First-principles data

When Zr 3d in ZrPbO<sub>3</sub> (Amm2, No. 38) (reference: zirconium, in space group 194) is calculated with r2SCAN, the core-electron binding energy (CEBE) measured from the VB top is 179.47 eV, the core-level shift is 0.67 eV, the initial-state component of the XPS chemical shift is -1.41 eV and the final-state contribution to the core-level shift is 2.07 eV. When SrPdAs (P63/mmc) is calculated with r2SCAN, the electron–phonon coupling constant λ is 0.52, the percentage of the electron-phonon coupling constant λ from the three lowest branches is 25 %, the superconducting transition temperature is 1.0 K, the anisotropic T<sub>c</sub> is 1.2 K, the McMillan superconducting critical temperature is 1.1 K and the Tc (Allen-Dynes) is 1.2 K. When positive charge carriers (holes) in C<sub>14</sub>H<sub>12</sub>CdN<sub>8</sub>S<sub>2</sub> (P-1, No. 2) is calculated with HSE06+SOC, the Seebeck coefficient α for a doping density of 1e+18/cm³ at 300 K is 614 μV K⁻¹, the Seebeck coefficient α for a doping density of 1e+19/cm³ at 300 K is 416 μV K⁻¹, the Seebeck coefficient α for a doping density of 1e+20/cm³ at 300 K is 220 μV K⁻¹ and the Seebeck coefficient α for a doping density of 1e+21/cm³ at 300 K is 29 μV K⁻¹. We ran HSE06+SOC on conduction electrons in GeRuSe (Pmn2<sub>1</sub>, No. 31) and found that its (S²σ/τ)_max at T = 300 K subject to abs(S) ≥ 100 μV/K is 8.0 ×10¹⁰ W/(m K² s).